Simulation summary

GePtSiTi2 [Pmc21] by r²SCAN -> mean bond length at the Ge site for 9-fold coordination 2.613 Å
MnO5Se2 [C2/c] by PBEsol -> computed bandgap 1.0 eV
pyrochlore In2O7Si2, Bi_In, 1 of 8 replaced by HSE06 -> computed largest gap near E_F 3.413 eV, computed energy of the lowest unoccupied state relative to the highest occupied state 3.413 eV
GeRh2SiSr [P4/nmm], (110) surface plane, 4.2 Å thin film by PBEsol (remark: doubtful) -> density of states within about 0.2 eV of the Fermi energy 0.549 states/eV per atom
In2Ge2O7 [Fd-3m], Ca substituting for In, 1 in 8 by HSE06 -> net magnetic moment of the simulation cell (spin only) 1 μB
Ba2O15Sr3Ta4 [P3m1] by r²SCAN -> computed bandgap 3.5 eV
CdSe2Sn [P-1] by HSE06 -> computed energy of the lowest unoccupied state relative to the highest occupied state 0.055 eV
In4SnTe5 [I4/mmm], (001) surface, 15.5 Å film by HSE06 -> computed bandgap 0.0 eV
A15 SnTa3, Sb_Sn, 1 of 16 replaced by r²SCAN -> length of lattice vector a 5.292 Å, doped-site bond distance d_avg, averaged over the 12 nearest neighbours 2.950 Å, ΔV_atom/V_atom -0.062 %
Cd2SeTe5Zn4 [P3m1], neutral V_Cd (site 2 of 2), 36 atoms per supercell, pure elements as reference by r²SCAN -> defect formation energy 2.2 eV
Ca10PbSb5 [Amm2], well-separated dopants by HSE06 -> density of states within about 0.4 eV of the Fermi energy 0.212 states/eV per atom
Zn5HgS6 [P1] by rVV10 -> elastic Debye temperature θ_D 302.2 K, reciprocal of the direction-averaged inverse hole effective mass 0.555 m_0
Ag2CO3 [P-6], Al_C (site 1 of 3), 1 of 6 replaced by PBEsol -> substitution energy E_sub -1.4 eV
K5LiSbAs [R3m] by BEEF-vdW -> E_form -0.4 eV atom⁻¹
CSi6Sn [Cm], (010) surface plane, 9.1 Å thin film by LDA (remark: doubtful: it includes the strain energy of another functional's geometry) -> surface energy 1.1 J m⁻²
Sr6AlSb2 [P-62m], (10-10) surface, 7.5 Å film by r²SCAN -> electron work function 2.5 eV
CrIn2O8Sb [Cmmm], Cl_O (next to 1 Cr), 1 of 16 replaced by PBEsol -> net magnetic moment of the simulation cell (spin only) 3 μB, largest on-site spin moment 1.327 μB
Cu2LiSe4Ta [P-42m], As_Se, 1 of 16 replaced by PBEsol (remark: doubtful: the moment doesn't fit the electron count, so bands are partly filled on this k-mesh) -> net magnetic moment of the simulation cell (spin only) 0.777 μB, largest on-site spin moment 0.139 μB
IKO6Pt [P312], (11-20) surface plane, 7.8 Å thin film by MS-PBEl -> CBM depth below vacuum 5.1 eV
Ca2CuNi3Si2 [P3m1], neutral V_Si (next to 3 Cu and 3 Ni), simulation box of 32 atoms by r²SCAN -> average outward displacement of the defect's nearest neighbors -0.022 Å, greatest distance moved by any host atom 0.057 Å
Al6Ru [Cmcm], Sb_Al (site 3 of 3), 1 of 24 replaced by BEEF-vdW -> density of states within about 0.4 eV of the Fermi energy 0.322 states/eV per atom
Ca4MgSr [P4/mmm] by r²SCAN+SOC -> density of states within about 0.2 eV of the Fermi energy 1.039 states/eV per atom
Hf2InNb2 [I4/mmm], Al_In, 1 of 5 replaced by r²SCAN -> density of states within about 0.4 eV of the Fermi energy 0.847 states/eV per atom
AuTa, (101) thin film, ~12 Å thick ({111} of the parent cubic lattice) by rev-vdW-DF2 -> computed bandgap 0.0 eV